DFT results

crystal, system, theory, remark, result
bare Mo(110), "reaction MoCl5 → MoCl4* + Cl* at a full inhibitor layer of tris(dimethylamino)(methyl)silane (bound by SiMe(NMe2)3 → SiC5H15N2* + C2H6N*; 1.3 per nm²), less one molecule per cell,, 1.54 nm² cell", rev-vdW-DF2//r²SCAN+rVV10, not checked against measurements; other bonds change too, energy change of reaction from isolated reactants to adsorbed products -7.46 eV
bare (0001) face of ruthenium, "reaction [C5H6O2]H* + Hf(NEtMe)4 → [C5H6O2]Hf(NEtMe)3* + HNEtMe (Hf(NEtMe)4 = tetrakis(ethylmethylamido)hafnium) at a full inhibitor layer of acetylacetone (enol) (bound by Hacac → C5H7O2* + ½ H2; 2.5 per nm²), 1.57 nm² cell", optB88-vdW//r²SCAN+rVV10, not checked against measurements, "energy change of reaction from isolated reactants to adsorbed products -1.74 eV; reaction energy to the fully separated products, referenced to the separated reactants -0.96 eV"